First-principles data

LaAgO (P4/nmm, #129) by mBEEF → heat of formation -2.22 eV atom⁻¹